First-principles data

crystal & symmetry & theory & formation energy per atom [eV/atom] \\
\hline
SnGeSe3 & R3 & HSE06+D3 & -0.35 \\
ZnTaNbO$_{6}$ & P4$_{2}$nm & HSE06 & -2.55 \\